DFT results

rhombohedral SnGeSeTe(010) surface [R3m], 10.4 Å film
functional: HISS
calculated band gap: 0.69 eV